Computed values

When the Cd (10-10)–1L-HfSe2 interface is calculated with r2SCAN+rVV10, the vacuum level with the sheet relative to that without it is 0.729 eV.
When monolayer MoSSe (S side down) on Zn(10-10) is calculated with r2SCAN+rVV10, the vacuum level with the sheet relative to that without it is -0.317 eV.